Computed values

| formula | case | method | remark | energy of molecular adsorption, with negative values meaning bound [eV] |
|---|---|---|---|---|
| a-SiO$_{2}$ with a surface OH coverage of 4.1 per nm² | trihydrido(trimethylamine)aluminium adsorbed on a full inhibitor layer of (dimethylamino)trimethylsilane (bound by SiMe3(NMe2) + H* → SiC3H9* + C2H7N; 2.8 per nm²), less one molecule per cell,, surface cell area 1.45 nm² | r2SCAN+rVV10 | not checked against measurements; one patch of a glass that a learned potential made; the slab has a lower form | -0.62 |
| clean Ru(0001) | tricarbonyl(trimethylenemethane)ruthenium adsorbed on a full inhibitor layer of p-toluidine (bound by toluidine → C7H8N* + ½ H2; 1.9 per nm²), surface cell area 1.57 nm² | r2SCAN+rVV10 | not checked against measurements; it binds more strongly between the inhibitors | -0.60 |